DFT results

According to r2SCAN+rVV10//rev-vdW-DF2, SiHCl₃(ads) → SiHCl₂(ads) + Cl(ads) on Si-terminated Mo₃Si(110) at an Cl precoverage of 8.9 nm⁻² (simulation cell of 1.35 nm² in the surface plane) (remark: the same calculation in rev-vdW-DF2 missed its lab check on clean surfaces' barriers; the layer rearranges into a higher form than its reference, and a lower one may exist; the saddle has no imaginary mode on a rigid slab; the surface itself rearranges; DFT didn't follow the whole path; the saddle is mainly another motion than the bond's breaking) has a transition-state energy relative to the separately adsorbed products of 1.38 eV. At the rev-vdW-DF2 level, HCHO* → HCO* + H* on Ru(0001) precovered with 2.0 CH₂CHCHCH₂/nm² (simulation cell of 1.02 nm² in the surface plane) (remark: this method missed its lab check on clean surfaces' barriers; an adsorbed state may be short-lived) shows a transition-state energy relative to the separately adsorbed products of 0.54 eV. According to rev-vdW-DF2, the elementary step SiCl₃* → SiCl₂* + Cl* on RuSi(110) (CsCl structure, Ru/Si termination) precovered with 14.4 Si nm⁻² (simulation cell of 0.97 nm² in the surface plane) (remark: this method missed its lab check on clean surfaces' barriers; the surface itself rearranges) has a transition-state energy relative to the separately adsorbed products of 0.63 eV. At the r2SCAN+rVV10//rev-vdW-DF2 level, surface Co(CO)₂ splitting into Co(CO) and CO, all adsorbed, on Al/Co-terminated CoAl(110) precovered with 6.6 CO per nm² (simulation cell of 0.91 nm² in the surface plane) (remark: the same calculation in rev-vdW-DF2 missed its lab check on clean surfaces' barriers; the energy of spin polarization is rev-vdW-DF2's; the slab's lower magnetic state isn't used) shows a transition-state energy relative to the separately adsorbed products of 0.82 eV and a transition-state destabilization relative to the clean surface, both energies referenced to the gas (positive = less stable) of 1.60 eV. At the RPBE//rev-vdW-DF2 level, the reaction SiCH3* + H* → CH4* + Si* on Si-terminated tetragonal MoSi2(112) precovered with 14.5 O per nm² (simulation cell of 1.24 nm² in the surface plane) (remark: the surface itself rearranges; the layer rearranges into a higher form than its reference, and a lower one may exist; the layer has a lower arrangement that the search missed; may include a further rebuilding of the surface) shows a transition-state energy relative to the separately adsorbed products of 2.06 eV. At the RPBE//rev-vdW-DF2 level, the surface reaction RhCl(CO)(ads) → RhCl(ads) + CO(ads) on Rh(211) at an initial CO coverage of 5.6 nm⁻² (simulation cell of 1.07 nm² in the surface plane) (remark: the saddle has no imaginary mode on a rigid slab; the saddle is mainly another motion than the bond's breaking) shows a transition-state energy relative to the separately adsorbed products of 0.15 eV and a transition-state destabilization relative to the clean surface, both energies referenced to the gas (positive = less stable) of 0.99 eV. According to RPBE//rev-vdW-DF2, the reaction CH₃OH* + F* → CH₃O* + HF* on Ir(211) precovered with 12.8 F per nm² (simulation cell of 1.09 nm² in the surface plane) (remark: the layer rearranges into a higher form than its reference, and a lower one may exist; an adsorbed state may be short-lived; the top lies below the separated reactants or products) has a transition-state energy relative to the separately adsorbed products of -0.49 eV. At the optB88-vdW//rev-vdW-DF2 level, SiH₃Cl* dissociation to SiH₃* + Cl* on the Si-terminated (011) surface of MnP-type RhSi, axes ordered b < a < c, with a precoverage of 12.6 Si per nm² (simulation cell of 1.58 nm² in the surface plane) (remark: the same calculation in rev-vdW-DF2 missed its lab check on clean surfaces' barriers; the surface itself rearranges; the search may have missed a lower arrangement of the layer) shows a transition-state energy relative to the separately adsorbed products of 1.40 eV. At the r2SCAN+rVV10//rev-vdW-DF2 level, the reaction WOF* → WF* + O* on Si-terminated tetragonal WSi2(112) precovered with 9.6 O per nm² (1.24 nm² cell) (remark: the same calculation in rev-vdW-DF2 missed its lab check on clean surfaces' barriers; the surface itself rearranges; the layer rearranges into a lower form than its reference; an adsorbed state may be short-lived; the layer has a lower arrangement that the search missed; the barrier may be too high, as the path starts above the reactants' lowest state; the saddle has no imaginary mode on a rigid slab; the layer rearranges into a higher form than its reference, and a lower one may exist; the search may have missed a lower arrangement of the layer; may include a further rebuilding of the surface; the barrier may be too low, as DFT didn't follow the whole path) shows a transition-state energy relative to the separately adsorbed products of 2.37 eV. According to r2SCAN+rVV10//rev-vdW-DF2, the reaction CuI* + H* → Cu* + HI* on Al-terminated θ-CuAl2(001) precovered with 19.2 H per nm² (simulation cell of 1.46 nm² in the surface plane) (remark: the same calculation in rev-vdW-DF2 missed its lab check on clean surfaces' barriers; the surface itself rearranges; the layer rearranges into a higher form than its reference, and a lower one may exist; the path's real top is probably higher; only an estimate, as no saddle converged) has a transition-state energy relative to the separately adsorbed products of 0.63 eV. According to RPBE//rev-vdW-DF2, Si₃H₈* dissociation to SiH₃SiHSiH₃* + H* on the Co/Si termination of CoSi(100), Cp-precovered at 1.9 nm⁻² (simulation cell of 1.56 nm² in the surface plane) has a transition-state energy relative to the separately adsorbed products of 0.75 eV and a saddle-point energy with respect to the gaseous reactant of -1.12 eV. At the RPBE//rev-vdW-DF2 level, the reaction SiH2I2* → SiH2I* + I* on Si-terminated NbSi2(10-12) precovered with 16.3 F per nm² (1.53 nm² cell) (remark: the surface itself rearranges; the layer rearranges into a higher form than its reference, and a lower one may exist; an adsorbed state may be short-lived; the layer has a lower arrangement that the search missed; may include a further rebuilding of the surface; only an estimate, as no saddle converged) shows a transition-state energy relative to the separately adsorbed products of 0.83 eV. At the rev-vdW-DF2 level, H₂(ads) → 2 H(ads) on Al-terminated Al₃Ta(110), Ta precoverage 15.8 nm⁻² (simulation cell of 1.4 nm² in the surface plane) (remark: this method missed its lab check on clean surfaces' barriers) shows a transition-state energy relative to the separately adsorbed products of 1.85 eV and a saddle-point energy with respect to the gaseous reactant of -0.37 eV. According to rev-vdW-DF2, dissociation of adsorbed AlH(CH₃)₂ into Al(CH₃)₂* and H* on Al-terminated RuAl(100) bearing 6.5 CH₃ per nm² (simulation cell of 1.07 nm² in the surface plane) (remark: this method missed its lab check on clean surfaces' barriers; the layer rearranges into a higher form than its reference, and a lower one may exist; an adsorbed state may be short-lived; the barrier may be too high, as the path starts above the reactants' lowest state) has a transition-state energy relative to the separately adsorbed products of 0.96 eV. According to optB88-vdW//rev-vdW-DF2, SiH₃CH₃* splitting into CH₃* and SiH₃* on the (111) facet of C54-TiSi₂, Si-terminated, with 17.6 Ti per nm² preadsorbed (simulation cell of 1.36 nm² in the surface plane) (remark: the same calculation in rev-vdW-DF2 missed its lab check on clean surfaces' barriers; the program warned about an electronic state; an adsorbed state may be short-lived; the barrier may be far too high, as the path may not begin at the reactant's lowest pose; the path may rise further; only an estimate, as no saddle converged; further bonds break past the saddle) has a transition-state energy relative to the separately adsorbed products of 2.11 eV. At the r2SCAN+rVV10//rev-vdW-DF2 level, H elimination from adsorbed SiH₂I₂ to adsorbed SiHI₂ on Si-terminated PtSi(011) (lattice axes b < a < c) carrying 15.8 preadsorbed Si/nm² (simulation cell of 1.58 nm² in the surface plane) (remark: the same calculation in rev-vdW-DF2 missed its lab check on clean surfaces' barriers; the surface itself rearranges; the layer rearranges into a lower form than its reference; an adsorbed state may be short-lived; the search may have missed a lower arrangement of the layer) shows a transition-state energy relative to the separately adsorbed products of 1.75 eV. At the RPBE//rev-vdW-DF2 level, the reaction Si2H6* → SiH3SiH2* + H* on Ni/Si-terminated NiSi(111) precovered with 2.6 PF3 per nm² (1.16 nm² cell) (remark: the layer rearranges into a higher form than its reference, and a lower one may exist) shows a transition-state energy relative to the separately adsorbed products of 1.78 eV.